Calculated properties

Zr2AuAl2 [P4/mbm], (100) face, 13.1 Å film; HSE06 hybrid DFT (remark: doubtful: it includes the strain energy of another functional's geometry); E_surf 1.97 J m-2
ordered Sc0.5Al0.5N [Pm], neutral Al vacancy (VAl) (site 4 of 4), 32-atom cell, from the pure elements; r2SCAN+D3(BJ) (remark: doubtful: it includes the strain energy of another functional's geometry); defect formation energy 8.69 eV
Ag2CuSbS4 [I-42m], Cl at the S position (ClS), 1 in 16; DFT (PBEsol); density of states N(E) averaged over approximately EF ± 0.4 eV 0.354 states/eV per atom
CsTlO2 [R-3m]; HSE06 hybrid DFT; volume per atom 18.1 A^3/atom
GaAlAsSb [Cm]; r2SCAN meta-GGA; density of states N(E) averaged over approximately EF ± 0.2 eV 0.333 states/eV per atom; mean magnitude of the group velocity on the Fermi surface 9.877 10⁵ m/s
AuAsTe [Cm], (010) face, 6.0 Å film; DFT (PBEsol); ionisation energy 4.88 eV
MnCo [Pmma], (100) face, 7.8 Å film; DFT (PBEsol); vacuum work function 5.35 eV
Pb2HgO2Cl2 [C2/m]; HSE06 hybrid DFT; calculated lowest direct bandgap 3.528 eV
Ca4PtBiO [I4mm], neutral O vacancy, 35-atom cell, from the pure elements; r2SCAN+D3(BJ) (remark: doubtful: it includes the strain energy of another functional's geometry); defect formation energy 6.41 eV
Mg4MnNi7 [C2221], middle pair; HISS; density of states N(E) averaged over approximately EF ± 0.4 eV 0.299 states/eV per atom; maximum atom-resolved spin moment 4.017 μB
TlInBr3 [R3], Cd substituting for In (site 2 of 2), 1 in 6; r2SCAN meta-GGA; ΔE_sub 0.25 eV
3R β-CuCNS [R3m], Ti substituting for Cu, 1 in 16; HSE06 hybrid DFT; ΔE_sub 0.41 eV